{"formula": "ZnScAlO4 (110)", "sg": "No. 63", "xc": "r²SCAN", "ionization energy [eV]": 6.28}